## Au2Cu3In(10-10) (P-62m), 12.7 Å thick film
HSE06 results
vacuum work function: 4.70 eV

## Sc2TiRu3Si3(010) (Amm2), 5.8 Å thick film
HSE06 results
vacuum work function: 3.87 eV

## Pd2P (Fm-3m), (111) surface, 19.6 Å film
PBEsol results
vacuum work function: 4.44 eV

## SrAgAl2Si (Imm2), (010) surface, 8.8 Å film
PBEsol results
vacuum work function: 3.71 eV

## LaPdGaAl(11-20) (R3m), 6.4 Å thick film
r2SCAN results
vacuum work function: 3.84 eV

## rubidium ozonide(010) (P2_1/c), 14.1 Å thick film
PBEsol results
vacuum work function: 4.01 eV

## ZrRuPdGa(100) (I-4m2), 6.3 Å thick film
r2SCAN+D3(BJ)-ATM results
vacuum work function: 4.08 eV

## ZrPd2In(110) (Fm-3m), 6.9 Å thick film
HSE06 results
vacuum work function: 3.90 eV

## Sc6WSb2(10-10) (P-62m), 19.6 Å thick film
r2SCAN results
vacuum work function: 3.08 eV

## Nb2RhS6, neutral vacant S site (Va_S) (site 1 of 3) in a sheet, 45-site supercell
rev-vdW-DF2 results
vacuum work function: 5.95 eV

## WReSe4 (Pmmn), ultrathin sheet, 1L
LDA results
vacuum work function: 4.50 eV

## WC-type ruthenium monoboride(11-20), 7.1 Å thick film
WC results
vacuum work function: 4.45 eV

## CrTiSiN(11-20) (R3m), 5.8 Å thick film
HSE06 results
vacuum work function: 3.35 eV

## Ce4N2Se3(010) (C2/c), 9.9 Å thick film
PBEsol results
vacuum work function: 2.51 eV

## Pd2Au2Ag3(001) (C2/m), 12.5 Å thick film
r2SCAN+SOC results
vacuum work function: 4.37 eV

## Au2In, (101) surface slab, roughly 9 Å in thickness, outermost In sites occupied by Bi
HSE06 results
remark: doubtful: this k-mesh is coarse for a metal
vacuum work function: 4.06 eV